Calculated properties

r2SCAN+U run on Cs2ScV3F12 in R-3m, No. 166 finished: V magnetic moment = 2.03 Bohr magnetons
r2SCAN run on Y2V4Fe3C3 in C2/c, No. 15 finished: Y magnetic moment = -0.11 Bohr magnetons
r2SCAN run on Li3Mn2ScSe6 in C2/m, No. 12 finished: Mn magnetic moment = 3.99 Bohr magnetons, Sc magnetic moment = 0.03 Bohr magnetons
r2SCAN+U run on Cu3ZnNi4O12 in Im-3, No. 204 finished: Cu magnetic moment = 0.09 Bohr magnetons, Ni magnetic moment = 0.98 Bohr magnetons, O magnetic moment = -0.11 Bohr magnetons
r2SCAN+U run on BaCoNpO5 in C2/c finished: Co magnetic moment = 2.47 Bohr magnetons, Np magnetic moment = 1.07 Bohr magnetons
r2SCAN+U run on Ce2NpO6 in P-3m1, No. 164 finished: Ce magnetic moment = 0.03 Bohr magnetons, Np magnetic moment = 2.65 Bohr magnetons
r2SCAN run on Na2LiMnAs2 in Ibam, No. 72 finished: Mn magnetic moment = 3.83 Bohr magnetons, As magnetic moment = -0.10 Bohr magnetons
r2SCAN run on Sc6SiBi2 in P-62m, No. 189 finished: Si magnetic moment = -0.07 Bohr magnetons
r2SCAN run on Ti2Co21B6 in Fm-3m finished: Ti magnetic moment = -0.41 Bohr magnetons, B magnetic moment = -0.09 Bohr magnetons
r2SCAN run on MgAm2(BO3)2 in C2/m, No. 12 finished: Am magnetic moment = 6.33 Bohr magnetons
r2SCAN run on FePt2Be in P4/mmm, No. 123 finished: Fe magnetic moment = 3.33 Bohr magnetons, Pt magnetic moment = 0.23 Bohr magnetons
r2SCAN run on FePt3Al in C2/c, No. 15 finished: Fe magnetic moment = 3.37 Bohr magnetons
r2SCAN+rVV10 run on Ag5MnCl12 in C2/m, No. 12 finished: Mn magnetic moment = -2.98 Bohr magnetons
r2SCAN+U run on NaV3(SO4)2(OH)6 in R-3m, No. 166 finished: V magnetic moment = 1.56 Bohr magnetons
r2SCAN run on Rb3CmO4 in P2/c, No. 13 finished: μCm = 5.07 Bohr magnetons
r2SCAN+U run on SrCrF6 in Fm-3m, No. 225 finished: Cr magnetic moment = 1.63 Bohr magnetons
r2SCAN+U run on CsPbPuCl6 in C2 finished: Pu magnetic moment = 4.72 Bohr magnetons
r2SCAN run on TiCoNiIr in Pmmm, No. 47 finished: Ti magnetic moment = -0.31 Bohr magnetons, Co magnetic moment = 1.61 Bohr magnetons, Ni magnetic moment = 0.20 Bohr magnetons, Ir magnetic moment = 0.24 Bohr magnetons
r2SCAN run on Na2SrGdF8 in I-4m2, No. 119 finished: Gd magnetic moment = 6.72 Bohr magnetons, F magnetic moment = -0.11 Bohr magnetons
r2SCAN run on Co2NiPt8 in C2/m, No. 12 finished: Co magnetic moment = 2.26 Bohr magnetons, Ni magnetic moment = 1.03 Bohr magnetons
r2SCAN run on MoCo4Pt in F-43m, No. 216 finished: Mo magnetic moment = -0.75 Bohr magnetons, Co magnetic moment = 1.89 Bohr magnetons
r2SCAN run on Li4RuSiO6 in C2, No. 5 finished: Ru magnetic moment = 1.16 Bohr magnetons
r2SCAN run on LaFe6Al6 in Immm finished: La magnetic moment = -0.16 Bohr magnetons
r2SCAN+U run on CeAl2AmO6 in Imm2, No. 44 finished: Ce magnetic moment = 0.88 Bohr magnetons, Am magnetic moment = 5.58 Bohr magnetons